crystal & space group & method & result \\
\hline
Ti$_5$CN$_4$ (10-110) surface & R-3m, rhombohedral & r²SCAN & r2SCAN-calculated fluorine adsorption energy ΔE_F -1.794 eV \\
KPd$_4$Se$_2$ & Cmmm, orthorhombic & r²SCAN & bulk modulus 49 GPa \\
MnNi$_6$Al & Fm-3m, cubic & r²SCAN & formation energy from the elements -0.30 eV per atom \\
AgCdGaTe$_3$ & Cm, monoclinic & r²SCAN+rVV10 & ρ$_{calc}$ 5.87 g/cc; energy above the convex hull of competing phases 21 meV atom⁻¹; cohesive energy per atom 2.84 eV per atom \\